Calculated properties

Crystal  Space group  System  Functional  Result
La2H4S  R-3m  at 300 K  r²SCAN  lattice heat conductivity 16 W/mK; κ_L (isotopically pure) 16 W/mK; κ_L at 100 nm grain size 9.7 W/mK; lattice contribution to the thermal diffusivity 9.6 mm²/s; heat capacity at constant volume (C_v) 1.64 MJ/(m³ K); specific-heat-weighted anharmonic phonon linewidth in percent of frequency 1.3
tetradymite-type Sb2Te2Se  R-3m  -  r²SCAN+rVV10  compressive thermal stress along a per unit temperature rise in a fixed cell at room temperature 1.9 MPa/K; ∂P_b/∂T at constant strain at room temperature 1.9 MPa/K; thermal pressure slope ∂P_th/∂T along c at room temperature 1.1 MPa/K
Cd3Cs7Br13  I4/mcm  -  r²SCAN+rVV10  volume per atom 38.4 Å³ per atom
NaMg3Al6Si6O18(BO3)3(OH)4  R3m  -  r²SCAN  C11 317 GPa; C12 107 GPa; C13 49.4 GPa; C33 176 GPa; C44 60.7 GPa; C14 -11.8 GPa
Ca3Se2S  Immm  at 600 K  r²SCAN+rVV10  frequency below which phonons contribute 50% of κ_L in 100 nm grains 92 cm-1; frequency below which phonons contribute 90% of κ_L in 100 nm grains 156 cm-1
BAM (AlMgB14)  -  -  r²SCAN  rms displacement of Mg along the a axis at 298 K 0.159 Å; rms displacement of Mg along the b axis at 298 K 0.107 Å; rms displacement of Mg along c at 298 K 0.082 Å; rms displacement of Al along the a axis at 298 K 0.061 Å; rms displacement of Al along the b axis at 298 K 0.061 Å; rms displacement of Al along c at 298 K 0.083 Å
chalcopyrite-type BeSiP2  -  holes  r²SCAN + spin-orbit coupling  maximum PF/τ at room temperature 18 ×10¹⁰ W/(m K² s); maximum PF/τ at 600 K 50 ×10¹⁰ W/(m K² s); maximum PF/τ at 900 K 87 ×10¹⁰ W/(m K² s)
K4I2O9  P63/mmc  conduction-band electrons  r²SCAN + spin-orbit coupling  S (300 K, doping 1e+18 cm⁻³) -451 μV/K; S (300 K, doping 1e+19 cm⁻³) -256 μV/K; S (300 K, doping 1e+20 cm⁻³) -92 μV/K; S (300 K, doping 1e+21 cm⁻³) -20 μV/K